Simulation summary

Q: What does ωB97X-D3(BJ) give for the gas-phase ligand exchange Ir(MeCp)(cod) + AlH3 → IrH(cod) + AlH2(MeCp) (cod: 1,5-cyclooctadiene)?
A: The entropy change at 298 K and 1 bar from the separated reactants to the singlet activated complex of step 1 of 2 is -164.0 J/(mol K) and the vibrational zero-point term in H(TS) − H(separated reactants) for elementary step 1 of 2 along the singlet route is 6.4 kJ/mol.

Q: What does ωB97X-D3(BJ) give for the gas-phase oxidative addition Rh(EtCp) + SiH4 → RhH(EtCp)(SiH3)?
A: The transition-state entropy at 298 K and 1 bar (relative to the separated reactants, triplet path, step 2 of 2) is -139.3 J/(mol K) and the zero-point contribution to the transition-state enthalpy (relative to the separated reactants, triplet path, step 2 of 2) is 0.2 kJ/mol.

Q: What does ωB97X-D3(BJ) give for the gas-phase silylation Rh(acac)(cod) + Si2H6 → Rh(SiH3)(cod) + SiH3OC(CH3)(CHC(CH3)(O)) (acac: acetylacetonate, cod: 1,5-cyclooctadiene)?
A: The entropy change at 298 K and 1 bar from the separated reactants to the singlet activated complex of step 1 of 2 is -180.4 J/(mol K) and the vibrational zero-point term in H(TS) − H(separated reactants) for elementary step 1 of 2 along the singlet route is 7.8 kJ/mol.

Q: What does ωB97X-D3(BJ) give for the gas-phase ligand exchange Ir(acac)(cod) + AlH3 → IrH(cod) + AlH2(acac) (acac: acetylacetonate, cod: 1,5-cyclooctadiene)?
A: The entropy change at 298 K and 1 bar from the separated reactants to the singlet activated complex of step 2 of 2 is -161.4 J/(mol K) and the vibrational zero-point term in H(TS) − H(separated reactants) for elementary step 2 of 2 along the singlet route is 14.5 kJ/mol.

Q: What does ωB97X-D3(BJ) give for the gas-phase reaction HCl + Si(NH2)4 → NH3 + SiCl(NH2)3 (second reactant: a molecular model of an amino group; surface modeled: silicon nitride)?
A: The entropy change at 298 K and 1 bar from the separated reactants to the singlet activated complex of step 2 of 2 is -136.7 J/(mol K) and the vibrational zero-point term in H(TS) − H(separated reactants) for elementary step 2 of 2 along the singlet route is 20.5 kJ/mol.

Task: estimate the ωB97X-D3(BJ) result for the gas-phase reaction HfCp2Cl2 + HOSiH2OSiH2OH → Hf(OSiH2OSiH2OH)CpCl2 + CpH (path: direct proton transfer from the second OH; second reactant: a molecular model of a pair of neighbouring silanols; surface modeled: silica).
Answer: entropy change at 298 K and 1 bar from the separated reactants to the singlet activated complex of step 2 of 2 -213.5 J/(mol K) and vibrational zero-point term in H(TS) − H(separated reactants) for elementary step 2 of 2 along the singlet route -5.1 kJ/mol

Task: estimate the ωB97X-D3(BJ) result for the gas-phase ligand exchange Ru(C2H5)Cp(CO)2 + SiH3N(CH3)2 → Ru(N(CH3)2)Cp(CO)2 + SiH3CH2CH3.
Answer: transition-state entropy at 298 K and 1 bar (relative to the separated reactants, singlet path) -213.6 J/(mol K) and zero-point contribution to the transition-state enthalpy (relative to the separated reactants, singlet path) 1.7 kJ/mol

Q: What does ωB97X-D3(BJ) give for the ligand redistribution TiBr4(g) + Zn(C2H5)2(g) → Ti(C2H5)Br3(g) + Zn(C2H5)Br(g)?
A: The transition-state entropy at 298 K and 1 bar (relative to the separated reactants, singlet path) is -185.4 J/(mol K) and the zero-point contribution to the transition-state enthalpy (relative to the separated reactants, singlet path) is 2.5 kJ/mol.